monoclinic Sb2SeTe2 (space group C2/m) | DFT-PBEsol | shortest nearest-neighbor distance: 2.774 Å
TiTaGe2Si2 (space group C2) | DFT-PBE | shortest nearest-neighbor distance: 2.581 Å
monoclinic Hf6C5 (space group C2/m) | DFT-PBEsol | shortest nearest-neighbor distance: 2.213 Å
monoclinic FeVSi2 (space group P21) | DFT-PBEsol | shortest nearest-neighbor distance: 2.230 Å
eta2-AlCu (space group C2/m) | DFT (LDA) | shortest nearest-neighbor distance: 2.349 Å
monoclinic copper diphosphide (space group P21/c) | DFT-PBE | shortest nearest-neighbor distance: 2.215 Å
monoclinic SnMgO2 (space group P21/m) | DFT-PBEsol | shortest nearest-neighbor distance: 1.993 Å
monoclinic Pt3Au2Cu (space group C2/m) | DFT-PBE | shortest nearest-neighbor distance: 2.717 Å
monoclinic ordered Ga0.5Al0.5N (space group Cm) | DFT-PBE | shortest nearest-neighbor distance: 1.898 Å
monoclinic HfVO4 (space group P21) | DFT-PBEsol | shortest nearest-neighbor distance: 1.887 Å
vaesite (nickel disulfide), (001) surface, 5.5-Å-thick slab | DFT-PBEsol (remark: doubtful) | shortest nearest-neighbor distance: 2.133 Å
titanium dioxide-B | DFT-PBEsol | shortest nearest-neighbor distance: 1.769 Å
monoclinic Pt3Se4Te2 (space group C2/m) | DFT-PBE | shortest nearest-neighbor distance: 2.550 Å
SnSi2CGe2 (space group Cm) | DFT-PBE | shortest nearest-neighbor distance: 1.905 Å
GeSiO4 (space group P21) | DFT-PBEsol | shortest nearest-neighbor distance: 1.609 Å
NiAs-type AuSn (11-20) surface, 6.5-Å-thick slab | DFT-PBEsol (remark: doubtful) | shortest nearest-neighbor distance: 2.765 Å
monoclinic AuCu2Sn3 (space group C2/m) | DFT-PBEsol | shortest nearest-neighbor distance: 2.589 Å
Cu2InAlO4 (space group C2/m) | DFT-PBEsol | shortest nearest-neighbor distance: 1.835 Å
monoclinic LaTaO4 (space group P21/c) | DFT-PBEsol | shortest nearest-neighbor distance: 1.923 Å
monoclinic GeSiN2O (space group Cm) | DFT-PBE | shortest nearest-neighbor distance: 1.647 Å
monoclinic PdNiSi2 (space group P21/m) | DFT-PBEsol | shortest nearest-neighbor distance: 2.269 Å
monoclinic ordered Mg0.5Zn0.5O (space group Cm) | DFT (LDA) | shortest nearest-neighbor distance: 1.942 Å
monoclinic MgHg2 (space group C2/m) | DFT-PBEsol | shortest nearest-neighbor distance: 2.953 Å
monoclinic ordered In0.5Ga0.5N (space group Cm) | DFT-PBE | shortest nearest-neighbor distance: 1.945 Å